compound & space group & system & method & result & experiment \\
\hline
Al2O3 (alumina) & #152 & - & GGA-PBEsol & softest optical mode frequency at q = 0 (negative if unstable) 105.8 1/cm; one-third of the trace of the high-frequency dielectric tensor 2.790; orientationally averaged refractive index in the long-wavelength limit 1.670; signed birefringence (nε − nω) 0.006 & Al2O3 (corundum, R-3c): refractive index 1.768 (at 589.3 nm, birefringent); Al2O3 (phase not stated): electronic permittivity 3.1 (square of refractive index), size of the birefringence 0.008 \\
SnGeSi6 & P-42m & - & r²SCAN & softest optical mode frequency at q = 0 (negative if unstable) 88.87 1/cm & - \\
SnGeSi4 & #156 & -0.75% uniaxial strain along [1-100] & MACE-MPA-0 (machine-learned potential) & softest optical mode frequency at q = 0 (negative if unstable) 67.84 1/cm & - \\
In2B3N5 & #160 & - & PET-OMAD-S (machine-learned potential) & softest optical mode frequency at q = 0 (negative if unstable) 30.23 1/cm & - \\
Ga2AlBAs4 & P3m1 & -4.5% uniaxial strain along [1-100] & PET-OMAD-S (machine-learned potential) & softest optical mode frequency at q = 0 (negative if unstable) 45.49 1/cm & - \\
Al3LuO6 & #146 & - & SevenNet-l3i5 (machine-learned potential) & softest optical mode frequency at q = 0 (negative if unstable) 158.8 1/cm & - \\
SnCdCe2O6 & #146 & - & GGA-PBEsol & softest optical mode frequency at q = 0 (negative if unstable) 77.64 1/cm & - \\
LaB2 & #191 & - & PET-MAD-S 1.6 (machine-learned potential) & softest optical mode frequency at q = 0 (negative if unstable) 242.6 1/cm & - \\
Al2GaInS6 & #146 & - & MACE-MPA-0+D3(BJ) (machine-learned potential) & softest optical mode frequency at q = 0 (negative if unstable) 85.01 1/cm & - \\
MgZnSe2 & R3m & at 0.5 GPa & GGA-PBEsol & softest optical mode frequency at q = 0 (negative if unstable) 50.28 1/cm & - \\
Al2GaAsSb2 & #156 & - & GGA-PBE & softest optical mode frequency at q = 0 (negative if unstable) 44.92 1/cm & - \\
4H-silicon & - & - & PET-MAD-S 1.6 (machine-learned potential) & softest optical mode frequency at q = 0 (negative if unstable) 93.92 1/cm & - \\
B1 potassium fluoride & - & +0.8% biaxial strain in the (001) plane & r²SCAN & softest optical mode frequency at q = 0 (negative if unstable) 184.7 1/cm & - \\
Al3SbAs2 & #156 & - & GGA-PBE & softest optical mode frequency at q = 0 (negative if unstable) 53.30 1/cm & - \\
V2TiRuO8 & #44 & - & MACE-MPA-0 (machine-learned potential) & softest optical mode frequency at q = 0 (negative if unstable) 74.83 1/cm & - \\
CoSnPF & #123 & - & GGA-PBEsol & softest optical mode frequency at q = 0 (negative if unstable) -148.6 1/cm & - \\